Simulation summary

When Re hopping between interstitial positions in hafnium boride (HfB2) (P6/mmm) is calculated with optB86b-vdW on r2SCAN geometries (remark: not checked against measurements; may not be converged with the cell's size), the solution energy at the highest saddle (against bulk Re) is 14.70 eV. We ran PBEsol on r2SCAN geometries on Al on Ti's site (1.0 Å outside the electrode's outer plane; nearest its centre are Al at 0.0 Å, O at 1.7 Å and O at 1.8 Å) in a stack of TiN(001)/monoclinic ZrO2(010)/TiN(001) capacitor with excess oxygen (5.5 atoms/nm²) (remark: atoms' shifts narrowly missed their lab check; one small model of the interface; atoms move off their sites) and found that its initial-state O 1s binding-energy shift caused by the defect (one atom 1.7 Å from the defect's centre) is -0.31 eV, its initial-state O 1s binding-energy shift caused by the defect (one atom 1.8 Å from the defect's centre) is 0.05 eV, its initial-state N 1s binding-energy shift caused by the defect (mean over 2 atoms 1.9 Å from the defect's centre) is -0.38 eV, its initial-state Ti 2p binding-energy shift caused by the defect (one atom 2.6 Å from the defect's centre) is -0.69 eV, its initial-state O 1s binding-energy shift caused by the defect (one atom 2.8 Å from the defect's centre) is -0.07 eV and its initial-state Zr 3d binding-energy shift caused by the defect (one atom 3.2 Å from the defect's centre) is 0.10 eV. We ran DD-RSH-CAM on K_i in cubic ZnS (remark: a lower state may be missing; a further charge may be stable; this method missed its lab check) and found that its highest stable charge is 1 e and its lowest stable charge is 0.00 e. We ran ωB97M-V/SMD//B3LYP-D4 on the first transition state for wet HF cleavage of the Si-O bond in Si(CH3)(OH)2-OSiH3, a low-k organosilicate cluster model, in water (6 further explicit waters, etchant at 1 mol/L, associative path; at this point: Si-F forms) and found that its Si-O Wiberg bond order (bond to the leaving group) is 0.65, its intrinsic atomic orbital charge on the central Si is 1.81 e, its intrinsic atomic orbital charge on the leaving O is -1.03 e and its Si-F Wiberg bond order (forming bond) is 0.19. When Li solute in titanium boride (TiB2) (P6/mmm) (rich limits set by the pure elements or spontaneous vacancies, ignoring other compounds) is calculated with r2SCAN (remark: this method missed its lab check; may not be converged with the cell's size; this route is in doubt), the equilibrium activation energy of diffusion by Ti vacancies, from its most stable site (Ti-rich) is 10.62 eV and the equilibrium activation energy of diffusion by Ti vacancies, from its most stable site (B-rich) is 7.26 eV. We ran TASK on an O vacancy near the interfaces of HfO2 over SiO2 on Si(110) (0.1 Å into the amorphous HfO2 from interface 2, the first interface of SiO2 with HfO2, at a site bonded to 2 Hf + 1 Si) (remark: one site in one model; the same calculation in HSE06 missed its lab check) and found that its transition level above valence band of Si (+1/0) is 0.55 eV. We ran ωB97M-V//r2SCAN+rVV10 on the etch reaction SrF2(s) + HBr(g) → SrFBr(g) + HF(g) of bulk crystalline SrF2 (Fm-3m) (remark: only r2SCAN+rVV10 has a lab check's verdict) and found that its overall reaction energy per atom removed is 4.14 eV. We ran r2SCAN on HSE06 geometries on the W_Hf-C_O complex in monoclinic HfO2 (charge -1, spin 1/2, on the O site with 4 Hf at a mean 2.20 Å, about C1 symmetry) and found that its net spin on all the C atoms is -0.05 electrons, its net spin on all the Hf atoms is 0.04 electrons, its net spin on all the O atoms is 0.21 electrons and its net spin on all the W atoms is 0.80 electrons. When H_i close to the Ge(001)–HfO2 boundary (2.3 Å into the Ge from interface 2, the lower (001) face of Ge against HfO2, bonded to 2 Ge at charge +1, bonded to 1 Ge at charge -1) is calculated with HSE06 (remark: one site in one model; its depth differs with its charge), the net spin moment (charge state -1) is 0.00 μB, the length of the H atom's shortest bond, to Ge (charge state -1) is 1.564 Å and the intrinsic atomic orbital (IAO) charge of the H atom (charge state -1) is -0.13 e. When vacant Ga site near the interface of pseudomorphic Al0.25Ga0.75N on GaN(0001) (1.6 Å into the GaN from interface 2, the N face, (000-1), of GaN against Al0.25Ga0.75N, at a site bonded to 4 N) is calculated with r2SCAN (remark: one site in one model; one charge is only metastable; the defect moves or rebonds away from this site; a broken-symmetry spin state; the same calculation in HSE06 missed its lab check), the transition level above valence band of GaN (+2/+1) is -0.07 eV. When the reaction Si2Cl6* → SiCl2SiCl3* + Cl* on Si-terminated IrSi(011) (axes b < a < c) precovered with 3.8 PF3 per nm² (1.57 nm² cell) is calculated with r2SCAN+rVV10//rev-vdW-DF2 (remark: the same calculation in rev-vdW-DF2 missed its lab check on clean surfaces' barriers; the saddle has no imaginary mode on a rigid slab; the saddle is mainly another motion than the bond's breaking), the activation barrier from the adsorbed reactant is 1.30 eV, the energy of the transition state relative to the gas-phase reactant is 0.68 eV and the energy of the transition state less that on the clean surface, both relative to the gas is 0.60 eV. When Re hopping between interstitial positions in nickel silicide (NiSi2) (Fm-3m) is calculated with optB86b-vdW on r2SCAN geometries (remark: not checked against measurements), the migration barrier (in all three dimensions) is 4.55 eV and the solution energy at the highest saddle (against bulk Re) is 5.46 eV. When the V_O-Zr_Ga complex in β-Ga2O3 (C2/m) (on the Ga site with 6 O neighbours at a mean 2.00 Å and the O site with 4 Ga neighbours at a mean 2.01 Å, net spin 1 μB at charge +2 and 0 μB at charge +1, in a metastable form at charge +2 and +1) is calculated with HISS + one-dimensional multiphonon theory with HSE06 coupling (remark: one charge is never the lowest (negative U); the pair isn't bound at some charges; from an extrapolated curve; such values missed their lab check badly, and real capture can be far faster), the direct multiphonon capture cross-section at 300 K (electron capture at charge +2) is 9.4e-15 cm². When (Mg, Ta) co-doped monoclinic Hf0.5Zr0.5O2 (P21/c) with 3.12% Mg and 6.25% Ta on the cation sites (stress-free, one quasi-random Zr15Hf14Ta2MgO64 cell) is calculated with LDA (remark: not checked against measurements), the shortest edge of the pseudocubic cell is 5.053 Å, the middle edge of the pseudocubic cell is 5.148 Å and the longest edge of the pseudocubic cell is 5.219 Å. When Cr_Sn in rutile SnO2 (charge +1, spin 1/2, about D2h symmetry, nucleus: Sn with 6 O at 2.04 to 2.12 Å, 3.17 Å from the atom with the most spin, mean of 2 alike) is calculated with HSE06 (remark: the ground state is unsure), the net spin on the atom (in its Voronoi cell) is 0.010 electrons, the net s spin on the atom (in its PAW sphere) is 0.008 electrons, the net p spin on the atom (in its PAW sphere) is 0.006 electrons and the net d spin on the atom (in its PAW sphere) is 0.002 electrons. When gaseous SiEt(NMe2) (name: (dimethylamido)(ethyl)silicon) is calculated with G0W0@ωB97X-D3(BJ)//ωB97X-D3(BJ) (remark: not checked against measurements), the binding energy of occupied level 13 (counted from the highest, with levels of like energy grouped) is 20.1 eV, the binding energy of occupied level 14 (counted from the highest, with levels of like energy grouped) is 20.9 eV, the binding energy of occupied level 15 (counted from the highest, with levels of like energy grouped) is 23.1 eV, the binding energy of occupied level 16 (counted from the highest, with levels of like energy grouped) is 23.9 eV and the binding energy of occupied level 17 (counted from the highest, with levels of like energy grouped) is 27.9 eV. When a C atom (in C8H21HfN2S; bonded to 3 H and C; one of 4 alike) of the adsorbed product of the step O-Hf(NEt2)3* + H2S → O-Hf(NEt2)2(SH)* + HNEt2 (earlier: Hf(NEt2)4 binds at O-H and loses NEt2 as HNEt2) on α-cristobalite SiO2 (101) with silanol number αOH = 4.9 nm⁻² (single silanols) (coverage 0.61 per nm²) is calculated with HSE06 ΔSCF on r2SCAN+rVV10 geometries (remark: not checked against measurements; the product may have lower forms), the core-level C 1s binding-energy shift (relative to C bonded to 3 H and C in gaseous Hf(NEt2)4) is -0.16 eV. When Al(C2H5)3 adsorbed on Al-terminated γ-TiAl(110) precovered with 2.9 CH3CH(CH3)O per nm² (1.37 nm² cell) is calculated with optB88-vdW//rev-vdW-DF2 (remark: the same calculation in rev-vdW-DF2 missed its lab check on clean surfaces; it may split as it lands), the adsorption energy (negative if bound) is -1.26 eV. We ran HSE06-D3(BJ)//r2SCAN+rVV10 on the reaction GeH3SiH3(g) + H* → GeH3* + SiH4(g) (exchange with a surface group; the molecule's Ge atom gives one of its own H atoms to the leaving group, and takes the surface's) at a surface Si atom on H-terminated Si(110) (1.25 nm² cell) (remark: not checked against measurements) and found that its adsorption energy before reaction (negative if bound) is -0.34 eV, its reaction energy (from the separated reactants to the separated products) is -0.31 eV, its reaction energy (from the separated reactants to the adsorbed products, before desorption) is -0.54 eV and its desorption energy of the gaseous product is 0.22 eV. When an O atom (neighbours In at 2.08 Å (which has 5 O), In at 2.14 Å (5 O), In at 2.17 Å (5 O); 3.99 Å from the defect) at interstitial H (charge -1; as H on metal; nearest metals In at 1.9 Å, In at 2.0 Å, Zn at 2.7 Å, In at 2.9 Å and In at 3.5 Å) in amorphous In-Zn oxide (In:Zn = 5:1) is calculated with LAK ΔSCF on r2SCAN geometries (remark: not checked against measurements; a learned potential made the glass; usually not the lowest form at this charge; includes a lasting rearrangement of the glass; without the cell's charged background, about 0.2 eV higher per unit of positive charge), the core-level O 1s binding-energy shift (relative to its element's mean in the defect-free film) is -0.34 eV. When interstitial H in amorphous In-Sn-Zn oxide (In:Sn:Zn = 4:1:1) (charge -1, as a hydroxyl whose O is bonded to In at 2.23 Å, In at 2.34 Å, In at 2.40 Å, with the next O 2.19 Å from H) is calculated with r2SCAN (remark: a learned potential made the glass; this method's wavenumbers just missed their lab check), the harmonic O-H stretch wavenumber is 3650 cm-1, the O-H bond length is 0.970 Å and the Bader charge of H is 0.57 e. When an O atom (neighbours Zn at 2.02 Å (which has 5 O), In at 2.11 Å (5 O), In at 2.19 Å (5 O), In at 2.21 Å (5 O); 2.55 Å from the defect) at an O vacancy holding two H (charge 0; as two H on metals; the missing O was bonded to 4 In; nearest metals In at 2.1 Å, In at 2.2 Å, In at 2.5 Å, In at 2.5 Å and Ga at 3.6 Å) in amorphous indium gallium zinc oxide with an atomic ratio of In:Ga:Zn = 3:1:2 is calculated with LAK on r2SCAN geometries (remark: such values missed their lab check; a learned potential made the glass), the quadrupole coupling C_Q of ¹⁷O is 2.81 MHz and the field-gradient asymmetry η is 0.78. We ran PBEsol (partly with r2SCAN force constants) + T-matrix and Boltzmann transport on As_Zn in zinc indium gallium oxide (ZnInGaO4) (R3m) (ordered model, charge +3, no free-carrier scattering, averaged over directions) (remark: the same calculation in r2SCAN missed its lab check on dopants that give free carriers; the defect's scattering is probably a little low; the real, disordered material conducts heat much less well) and found that its threshold defect concentration (lowering the lattice thermal conductivity at 300 K by 50%) is 4.6e+20 cm⁻³. When an N vacancy in the near-interface region of Si3N4 on polar-face GaN (5.1 Å into the amorphous Si3N4 from interface 1, the Ga face, (0001), of GaN against Si3N4) is calculated with HISS (remark: one site in one model; shallow levels aren't counted; includes a wider rearrangement of the stack; its rebonding leaves an atom further out short of a bond), the stable charge with the Fermi level at the VBM of GaN is 3 e.